First-principles data

compound, symmetry, system, method, remark, result
CdMg4ZnO6, Cm, -, MACE-MPA-0+D3(BJ) (machine-learned potential), -, energy of formation -2.34 eV per atom
Na5H4F, C2/m, "(100) facet, 9.7 Å film", optB88-vdW, -, calculated smallest direct gap 2.520 eV
CoC4N2H4Cl2, Cmmm, "sheet, 1 layer", r2SCAN+rVV10, -, height between the outermost atoms 4.122 Å; lattice constant a 3.494 Å; lattice constant b 6.990 Å
YRuIrB2, I-4m2, "Ag replacing Ru, 1 in 5", LDA, -, density of states within about 0.4 eV of the Fermi level 0.329 states/eV per atom
Li2ReO3, R-3c, "vanadium replacing Re, 1 in 8", r²SCAN, -, substitution energy -4.08 eV
Ga2AlNP2, Cm, "neutral Ga-on-Al antisite defect (next to 1 N), 36-atom cell, from the pure elements", GGA-PBEsol, -, defect formation energy 0.41 eV
CaMgCu2P2, P-3m1, "neutral P self-interstitial, 24-atom cell, from the pure elements", HSE06, doubtful: it includes the strain energy of another functional's geometry, defect formation energy 2.35 eV
VTaO4, P21/c, -, GGA-PBEsol, -, longitudinal speed of sound in a polycrystal 7.054 km/s; transverse speed of sound in a polycrystal 3.757 km/s; elastic Debye temperature 564.2 K
NaLiBe2As2, P-3m1, "neutral Be self-interstitial, 54-atom cell, from the pure elements", r2SCAN+D3(BJ), -, defect formation energy 3.20 eV
Pt7Cu5, C2, "Ni replacing Pt (site 3 of 5), 1 in 21", GGA-PBEsol, -, substitution energy 0.10 eV
Au3Ag3Al2, P-62m, "neutral Au-on-Ag antisite defect, 24-atom cell", r²SCAN, -, density of states within about 0.4 eV of the Fermi level 0.207 states/eV per atom
HfNi2Si2, I4/mmm, "Pd replacing Si, 10% Pd", HSE06, -, density of states within about 0.4 eV of the Fermi level 0.424 states/eV per atom
Ti8Ta, I4/mmm, "(110) facet, 6.1 Å film", r2SCAN+D3(BJ)-ATM, -, surface energy 1.97 J/m²
BaSrGe3, Cmcm, -, HISS, -, calculated band gap 0.00 eV
Ca2Ir2In, P4/mbm, "(100) facet, 6.9 Å film", HSE12s, -, density of states within about 0.2 eV of the Fermi level 0.464 states/eV per atom
Ni5Ga6, Immm, -, r²SCAN, -, energy of formation -0.37 eV per atom
Li4YLu3Pt4Ge4, P-43m, -, HSE06, -, energy of mixing from LiLuPtGe and LiYPtGe in the F-43m structure 0.13 meV/atom
Hf2VCN2, P3m1, "(11-20) facet, 9.4 Å film", GGA-PBEsol, -, density of states within about 0.2 eV of the Fermi level 0.394 states/eV per atom
Mg3Pb4Se7, C2/m, "(110) surface, 8.0 Å film", vdW-DF2, -, electron affinity 3.27 eV
Bi3PS3, P21/m, "neutral Bi-on-P antisite defect, 28-atom cell", HSE06, -, calculated widest gap near the Fermi level 0.832 eV; calculated gap between filled and empty levels 0.832 eV
InAl2NP2, I-4m2, "(100) facet, 7.5 Å film", GGA-PBEsol, -, surface energy 0.77 J/m²
Ga5Al2P3As4, P1, "Sn replacing Al (next to 4 As), 1 in 4", SevenNet-0 (machine-learned potential), -, substitution energy 1.05 eV
LiCuGa2Se4, I-42m, -, r²SCAN, -, energy of formation -0.80 eV per atom
Sr5Sn3, Fmmm, "Sb replacing Sn (8-fold site), 1 in 12", r²SCAN, "doubtful: the moment doesn't fit the electron count, so bands are partly filled on this k-mesh", net spin moment of the cell 0.750 μB; largest spin moment on one atom 0.106 μB
NbNi4Ag, F-43m, -, r²SCAN, -, volume 12.4 Å³ per atom
HfCu2, P6/mmm, "(10-11) facet, 20.1 Å film", GGA-PBEsol, -, work function 4.25 eV
AgCu4, C2/m, "(001) facet, 8.2 Å film", rev-vdW-DF2, doubtful: it includes the strain energy of another functional's geometry, surface energy 1.79 J/m²
Sc2NiAl, Pmm2, -, GGA-PBEsol, -, density of states within about 0.4 eV of the Fermi level 0.660 states/eV per atom
HfZrVS6, -, "In substituting for V in a sheet, 1 in 4", GGA-PBEsol, -, work function 6.01 eV
wolframite-type zinc molybdate, -, "As replacing O (2-fold site), 1 in 16", GGA-PBEsol, -, net spin moment of the cell 1 μB
1T-vanadium diselenide, -, "Bi replacing Se, 1 in 18", r2SCAN+D3(BJ)-ATM, "doubtful: the cells may differ in a second way, such as a distortion that only some of them made, so their differences needn't come from the stated change", density of states within about 0.4 eV of the Fermi level 0.455 states/eV per atom; spin polarisation near the Fermi level 57.85 %; net spin moment of the cell 11.1 μB; largest spin moment on one atom 1.488 μB
V2MoFe, Fm-3m, "(110) surface, 6.2 Å film", LDA, doubtful: it includes the strain energy of another functional's geometry, surface energy 3.39 J/m²